DFT results

We ran transition-state theory on HSE06-D3(BJ)//r²SCAN+rVV10 on the reaction O-H* + SiH2(NEt2)2 → O-SiH(NEt2)2* + H2 (first ligand exchange) on α-cristobalite SiO2(101) with 4.9 single silanols per nm² (1.63 nm² cell) (remark: r2SCAN+rVV10 missed its lab check on barriers) and found that its log10 of the rate constant of crossing the barrier in s⁻¹ (from the adsorbed state, 100 °C) is -6.5, its log10 of the rate constant of crossing the barrier in s⁻¹ (from the adsorbed state, 200 °C) is -2.6, its log10 of the rate constant of crossing the barrier in s⁻¹ (from the adsorbed state, 300 °C) is -0.1 and its log10 of the rate constant of crossing the barrier in s⁻¹ (from the adsorbed state, 400 °C) is 1.7. When the etch step (*Ge)GeF3 + HF(g) + H2O(g) → *GeH + GeF4(g) + H2O(g) (HF breaking the last Ge-Ge back bond, with H2O as the proton's relay; once the site has reacted with 2 HF) on Si0.5Ge0.5(100)-(2×1), with one H on each dimer atom (1.22 nm² cell) is calculated with transition-state theory on r²SCAN+rVV10 (remark: this method missed its lab check on barriers; one random arrangement of the alloy), the log10 of the rate constant of crossing the barrier in s⁻¹ (from the adsorbed state, 25 °C) is -20.1, the log10 of the rate constant of crossing the barrier in s⁻¹ (from the adsorbed state, 250 °C) is -6.7 and the log10 of the rate constant of crossing the barrier in s⁻¹ (from the adsorbed state, 600 °C) is 0.4. When the reaction CH3* + H* → CH4(g) (recombinative desorption) at facing atoms of two dimer rows (Si-CH3 and Si-H) on otherwise adsorbate-free Si(001)-(2×1) (periodic surface cell, 2.36 nm²) is calculated with transition-state theory on RPBE//r²SCAN+rVV10 (remark: r2SCAN+rVV10 missed its lab check on barriers; a bare dimer is flat rather than buckled in some state; a state with two lone dangling bonds may have a lower, spin-polarized form), the log10 of the rate constant of crossing the barrier in s⁻¹ (400 °C) is -7.3, the log10 of the rate constant of crossing the barrier in s⁻¹ (600 °C) is -2.5, the log10 of the rate constant of crossing the barrier in s⁻¹ (800 °C) is 0.4 and the log10 of the rate constant of crossing the barrier in s⁻¹ (1000 °C) is 2.5.